Simulation summary

| compound | space group | functional | remark | ΔH_mix relative to Rb2MnF5 (P4/mmm) and K2MnF5 (P4/mmm) [meV atom⁻¹] |
|---|---|---|---|---|
| orthorhombic KRbMnF5 | #47 | optB88-vdW+U+SOC | doubtful: it includes the strain energy of another functional's geometry | -0.202 |